First-principles data

MgBaAsCl in P4/nmm was studied in PBEsol, where its theoretical smallest direct gap equals 1.577 eV.

HgRb2GeSe4 in I-42m (-1.5% biaxial strain in the (100) plane, other dimensions held) was studied in M06-SX, where its theoretical smallest direct gap equals 2.968 eV.